Computed values

Within PBEsol ΔSCF on r2SCAN+rVV10 geometries, a C atom (in C10H9Ru; bonded to H and 2 C, and to 2 Ru of the surface; one of 2 alike) of reacted RuCp2 (split into C10H9Ru (on Ru) and H (on Ru)) on clean Ru(0001) surface (areal coverage of 0.99 per square nanometer) (remark: not checked against measurements; other products may be lower) is found to have a C 1s CLS (reference: C bonded to H, 2 C and Ru in RuCp2 gas, adsorbate-free surface WF added) of -0.33 eV. Within r2SCAN+rVV10, H$_2$S adsorption on SH- and H-covered Ge(100)-2×1, one SH and one H per dimer, all SH on the same side of the row (adsorbed without dissociation, 0.78/nm²) is found to have a substrate deformation energy E$_{def}$,sub of 0.02 eV, an adsorbate deformation energy of 0.00 eV, an interaction energy of the strained adsorbate and surface in the distortion/interaction analysis of -0.28 eV, a nonlocal dispersion component of E$_{ads}$ of -0.13 eV, an adsorption ΔZPE of 0.04 eV and a highest-frequency harmonic mode of the adsorbate of 2648 cm^-1.